DFT results

- Lu2Ru3Si [R-3m]: r²SCAN formation energy -0.6 eV per atom
- MgPd(CN)2 [R-3m]: r²SCAN formation energy -0.2 eV per atom
- (H3O)I [R3m]: r2SCAN+rVV10 formation energy -0.7 eV per atom
- VO2 (vanadium dioxide) [P42/nmc]: PBE formation energy -2.2 eV per atom; vs experiment: VO2 (P21/c): formation enthalpy -717.6 kJ/mol (298.15 K)
- Cu2Mg2Se2S [P3m1]: HSEsol formation energy -0.9 eV per atom
- LaAl(BO3)2 [R32]: HSE06 formation energy -3.0 eV per atom
- RaBa2WO6 [I4/m]: HSE06 formation energy -2.6 eV per atom
- Bi2AlS4Cl [C2/m]: HSE06+D3 formation energy -0.8 eV per atom